DFT results

We ran SevenNet-0 (machine-learned potential) on InSSe2Y (space group Cc) and found that its Voigt–Reuss–Hill shear modulus is 11.54 GPa, its E_Hill is 32.17 GPa, its ω_max(Γ) of the simulation cell is 275.9 cm^-1, its YInSe3–YInS3 mixing energy (R3c endmembers as reference) is 3.669 meV/atom, its ν_VRH is 0.394 and its longitudinal wave velocity of the polycrystalline aggregate is 3.701 km s⁻¹.
When HgLi2MgN2 (space group R3m) is calculated with PBEsol, the Voigt–Reuss–Hill shear modulus is 47.42 GPa, the E_Hill is 121.8 GPa, the elastic stiffness constant C11 is 152.6 GPa, the elastic stiffness constant C12 is 39.41 GPa, the elastic stiffness constant C13 is 83.88 GPa and the elastic stiffness constant C33 is 129.4 GPa.
When C2TaTi (space group Pmmn) is calculated with PET-OMAD-S (machine-learned potential), the Voigt–Reuss–Hill shear modulus is 166.1 GPa, the E_Hill is 412.3 GPa, the ν_VRH is 0.241, the longitudinal wave velocity of the polycrystalline aggregate is 6.954 km s⁻¹, the polycrystalline transverse sound velocity is 4.062 km s⁻¹ and the Debye temperature ΘD from the average sound velocity is 614.0 K.
When Ba2O6TaZr (space group Fm-3m) is calculated with PET-OMAD-S (machine-learned potential), the Voigt–Reuss–Hill shear modulus is 91.77 GPa, the E_Hill is 233.8 GPa, the elastic stiffness constant C11 is 345.8 GPa, the elastic stiffness constant C12 is 85.50 GPa, the elastic stiffness constant C44 is 72.41 GPa and the ν_VRH is 0.274.
We ran rVV10 on Mg2ZnI6 (space group C2/m) and found that its Voigt–Reuss–Hill shear modulus is 9.84 GPa, its E_Hill is 25.46 GPa and its ν_VRH is 0.293.
We ran PET-OMat-S (machine-learned potential) on Au2GaInO4 (space group Pmma) and found that its Voigt–Reuss–Hill shear modulus is 41.12 GPa, its E_Hill is 111.3 GPa, its ν_VRH is 0.354, its longitudinal wave velocity of the polycrystalline aggregate is 4.359 km s⁻¹, its polycrystalline transverse sound velocity is 2.073 km s⁻¹ and its Debye temperature ΘD from the average sound velocity is 288.5 K.
When Hg2P4PbSn (space group I-4) is calculated with PET-OMat-S (machine-learned potential), the Voigt–Reuss–Hill shear modulus is 25.67 GPa, the E_Hill is 65.77 GPa, the elastic stiffness constant C11 is 71.84 GPa, the elastic stiffness constant C12 is 38.80 GPa, the elastic stiffness constant C13 is 39.63 GPa and the elastic stiffness constant C33 is 70.79 GPa.
When GaIn2N5Sc2 (space group C2/m) is calculated with PBEsol, the Voigt–Reuss–Hill shear modulus is 117.2 GPa, the E_Hill is 293.3 GPa, the ν_VRH is 0.252, the longitudinal wave velocity of the polycrystalline aggregate is 7.266 km s⁻¹ and the polycrystalline transverse sound velocity is 4.186 km s⁻¹.